DFT results

Calculations on monoclinic MgZnO$_{2}$ in Pm with PBE+D3(BJ) (remark: doubtful: it includes the strain energy of another functional's geometry) yield a ΔH$_{f}$ of -2.0 eV/atom. Calculations on tetragonal MoGeSi in I4mm ((110) biaxial strain, ε$_{∥}$ = +2.4%, ε$_{⊥}$ = 0) with GGA-PBEsol yield an average nearest-neighbour interatomic distance of 2.636 Å, a shortest Si–X distance (X in the first shell) of 2.625 Å and a longest Si bond length in the first coordination shell of 2.825 Å. Calculations on SiSn in R3m with GGA-PBE yield a volume of 28 A^3/atom. Calculations on rock-salt silver(I) chloride (initial structure: P21/m) with GGA-PBE yield a low-frequency dielectric constant of 15. In experiments on AgCl (Fm-3m), the static permittivity is 11.15 (298 K). With PET-MAD-S 1.6 (machine-learned potential), we obtain for monoclinic GaAlP$_{2}$ in Cm a volume of 20 A^3/atom. Calculations on monoclinic Sc$_{4}$InAlN$_{6}$ in C2/m (uniaxially strained by +1% along [001]) with r²SCAN yield an E(ε) − E(0) of 1.305 meV atom⁻¹ and a longitudinal stress in uniaxial tension (+) or compression (−) of 3.743 GPa. With DFT-LDA, we obtain for tetragonal WMoO$_{6}$ in P4/mmm a ΔH$_{f}$ of -2.4 eV/atom. With GGA-PBEsol, we obtain for Cd3ZnS4 in Cmmm a ΔH$_{f}$ of -0.5 eV/atom. With GGA-PBE, we obtain for rhombohedral ZrMoN$_{2}$ in R$\bar{3}$m a volume of 11 A^3/atom. With GGA-PBEsol, we obtain for GeSiO4 in C2 (+2.4% biaxial strain in the (001) plane) an E(ε) − E(0) of 2.931 meV atom⁻¹ and an average in-plane stress (tensile positive) of 1.525 GPa. Calculations on trigonal In$_{2}$AlTe$_{2}$S$_{2}$ in P3m1 (at a pressure of 1.5 GPa) with PBE+D3(BJ) yield a volume of 26 A^3/atom. With HSE06@PBE, we obtain for tetragonal SnSi$_{9}$ in I$\bar{4}$ a calculated band gap of 1.1 eV.